Computed values

We ran DFT (LDA) on ordered In0.5Ga1.5O3 in Cm, monoclinic and found that its electron effective mass m* is 0.21 m_0. We ran RPBE on dolomite-type BaB2TiO6 in R-3 (remark: doubtful: it includes the strain energy of another functional's geometry) and found that its E_form is -2.68 eV atom⁻¹. We ran PBEsol+SOC on Ta2Nb2Si3Ge in Pm (-1.5% biaxial strain in the (001) plane) and found that its DOS within ~0.2 eV of E_F is 0.365 states/eV per atom. When TiSiO4 (titanium orthosilicate) in I4_1md, tetragonal is calculated with MACE-MPA-0 (machine-learned potential), the E_form is -2.92 eV atom⁻¹. When ordered In0.5Ga0.5Sb in P3m1, trigonal is calculated with PET-OMAD-S (machine-learned potential) (remark: without LO-TO splitting), the highest optical phonon frequency at Γ is 197 cm⁻¹. We ran revPBE on AlBNSb in Pmm2, orthorhombic (remark: doubtful: it includes the strain energy of another functional's geometry) and found that its E_form is 0.10 eV atom⁻¹. When Sc2AgGeN4 in P-6m2, hexagonal (+2.25% shear strain between [0001] and [11-20]) is calculated with DFT (PBE) (remark: doubtful), the DOS within ~0.2 eV of E_F is 0.218 states/eV per atom. As measured, In2Ge2O7 (C2/m) has a band gap of 4.43 eV. We ran HSE06@PBE on In2Ge2O7 in Fd-3m and found that its calculated smallest direct gap is 3.131 eV.